Calculated properties

compound  space group  system  method  remark  result
the second transition state in the aqueous cleavage of the Ga-O bond of Ga(OH)2(H2O)-OGa(OH)2(H2O) (a cluster model of Ga2O3) by HF2⁻ with NH4⁺  -  3 further explicit waters, etchant at 1 mol/L, its parts already together, a path on which the metal first binds the new group; at this point: Ga-F forms  ωB97M-V/SMD//B3LYP-D4  -  Ga-O Wiberg bond order (bond to the leaving group) 0.53; IAO charge on the central Ga atom 1.41 e; IAO charge on the leaving O -0.83 e; Wiberg index for the partially formed Ga-F bond 0.11
(001) face of silicon (2×1 structure, rest of the surface covered with H)  -  band of the umbrella of GeH3 bonded to Si (2 modes per cell) at the reacting site after the step Ge2H6(g) → GeH3* + GeH3* (at the two atoms of one dimer (bare Si and bare Si)), 2.4 nm² cell  GGA-PBEsol  not checked against measurements; the product may have lower forms; rough, from few k-points  sum of the two in-plane components of the infrared intensity per cell 240 km/mol
oxidation of the Ge-Ge bond in the SiGe cluster model Ge(SiH3)2(OH)-GeH3 by aqueous H2O2  -  3 further explicit waters, etchant at 1 mol/L, one-step oxidation  PBE0-D3(BJ)/SMD//B3LYP-D4  this method missed its lab check; B3LYP-D4 and ωB97M-V disagree, so the saddle may be misplaced; ωB97M-V's barriers for Ge and SiGe are far above those from measured etch rates  ΔG‡ at 25 °C (maximum rise in G from the reactants or any prior minimum) 137.1 kJ/mol; log10(k_Eyring/s⁻¹) per bond at 25 °C with 1 mol/L etchant -11.2
removal of one oxygen atom from an isolated NbO(NH2)2 molecule to leave Nb(NH2)2  -  -  CCSD(T)//ωB97X-D3(BJ)  not checked against measurements; some of this molecule's thresholds have a large triples correction  bond dissociation energy D_0 7.99 eV
bare Cu(100)  -  ordered monolayer of the carboxylic acid C3H6O2 (R-COOH → RCOO* + ½ H2, R = ethyl), 3.94 molecules per nm², 1 per cell  rev-vdW-DF2  -  mean number of surface anchoring bonds 3 per molecule; average O–Cu bond length (molecule–surface) 2.08 Å
OH- and NH-terminated β-Si3N4(0001) (6.0 OH/nm², 6.0 NH/nm²)  -  reaction O-H* + HfCpCl3 → O-Hf(C5H5)Cl2* + HCl (HfCpCl3 = trichloro(cyclopentadienyl)hafnium), 1.50 nm² cell  HSE06-D3(BJ)//r²SCAN+rVV10  not checked against measurements; the gaseous product is hardly bound there; the slab has a lower form  reaction energy from the separated reactants to the adsorbed products -0.22 eV
GaAs (gallium monoarsenide)  #216  Be_Ga at the As core of the 90° Shockley partial dislocation, Burgers vector 1/6⟨112⟩, line along ⟨110⟩, glide plane (111), core structure: glide set, with the double-period reconstruction, one defect per 16.0 Å of line  r²SCAN  -  distance between Be and its closest neighboring atom at the core, charge -1 2.26 Å; Loewdin partial charge of the beryllium atom at the dislocation core, for overall defect charge -1 1.36 e; distance from the dislocation core center to the most stable site, q = -1 1.1 Å; percentage excess in Voronoi volume, in the pristine core, at its preferred site in charge state -1 3.0 %
B-doped AlN in the planar-constrained layered hexagonal phase (16.7% overall cation substitution, dopants only in every other (0001) plane)  -  stress-free, Al40B8N48 cell  GGA-PBEsol  not checked against measurements  a-axis lattice constant 3.214 Å; cell parameter c 4.219 Å
gaseous Hf(OMe)4(NHMe2)  -  name: (dimethylamine)tetramethoxohafnium  ωB97X-D3(BJ)  -  shortest Hf–O bond length (central atom to ligand) 1.941 Å; longest Hf–O distance from the central atom to a ligand 1.983 Å; R_Hf–N 2.409 Å; smallest angle between Hf–N and Hf–O bonds at the same Hf atom 81 degrees; maximum N–Hf–O valence angle 180 degrees; smallest angle subtended at hafnium by two bonded oxygen atoms 99 degrees
gas-phase reaction Ir(EtCp)(cod) → Ir(EtCp) + cod  -  cod: 1,5-cyclooctadiene  a collision-limit estimate on r²SCAN-D4//PBE0-D3(BJ)  not checked against measurements  common logarithm of an upper bound on the high-pressure-limit rate constant in s⁻¹ at 200 °C -31.9; common logarithm of an upper bound on the high-pressure-limit rate constant in s⁻¹ at 300 °C -22.5; common logarithm of an upper bound on the high-pressure-limit rate constant in s⁻¹ at 400 °C -15.8
gas-phase dissociative ionization e⁻ + GaMe2(OH) → GaMe(OH)⁺ + CH3 + 2 e⁻  -  -  r²SCAN-D4//ωB97X-D3(BJ)  not checked against measurements  0 K thermochemical limit for the reaction 9.74 eV
ZnTe  F-43m  interstitial Al  DD-RSH-CAM  the guest may have taken a host atom's site; this charge state isn't settled  shortest Al–Te separation, defect charge +2 2.63 Å; shortest Al–Zn separation, defect charge +1 2.49 Å
amorphous In-Ga-Zn-O (In:Ga:Zn = 1:1:2)  -  In atom (bonded to 5 O; 3.24 Å from the defect) at interstitial H (charge +1; as a hydroxyl; nearest metals In at 2.5 Å, Zn at 2.5 Å, Zn at 2.5 Å, Ga at 2.9 Å and In at 3.2 Å)  r²SCAN  such values missed their lab check, which had only other elements; a learned potential made the glass  indium-115 quadrupolar coupling C_Q -181 MHz; quadrupole asymmetry parameter η 0.62
hydroxyl-covered anatase TiO2(001) with a terminal OH density of 4.7 × 10¹⁴ cm⁻²  -  C atom (in C2F3O2; bonded to 2 O and C) of the adsorbed product of the step OH* + CF3COOH → O2CCF3* + H2O, coverage 0.78 per nm²  r²SCAN+rVV10  the real surface's full reconstruction is left out; the product may have lower forms  min. C-O bond distance 1.21 Å; largest bonded C–O distance 1.29 Å; carbon–carbon bond length 1.55 Å; vertical distance above the highest heavy atom of the adsorbate-free surface 1.2 Å
Ge (germanium)  #194  intrinsic I2 fault on the (0001) plane  r²SCAN  -  fault energy per unit area -85.0 mJ/m²; unrelaxed fault energy -81.7 mJ/m²
reaction BBr3(g) + e⁻ → BBr2⁻(g) + Br(g)  -  -  CCSD(T)//ωB97X-D3(BJ)  not checked against measurements  0 K thermochemical limit for the reaction 2.47 eV